{"formula": "PtAl2 intermetallic", "sg": "Fm-3m, no. 225", "case": "interstitial N atom (N(i)), forcing a single Pt atom off its regular site", "xc": "r²SCAN + defect scattering theory", "remark": "not checked against measurements; less reliable, as a host atom has left its site", "dρ_0/dc (c → 0) [μΩ cm per at.%]": 18.4}
{"formula": "Cu3Al intermetallic", "sg": "Pmmn, no. 59", "case": "O–vacancy complex (O(i)–V(Cu)), Cu vacancy at Wyckoff 2b, a < b", "xc": "r²SCAN + defect scattering theory", "remark": "not checked against measurements", "average residual resistivity per at.% over crystal directions, dilute limit [μΩ cm per at.%]": 12.7, "dilute-limit defect resistivity per at.% for current along a [μΩ cm per at.%]": 9.93, "Δρ0,b/c in the dilute limit [μΩ cm per at.%]": 14.3, "out-of-plane (c-axis) residual resistivity per at.%, dilute limit [μΩ cm per at.%]": 13.8}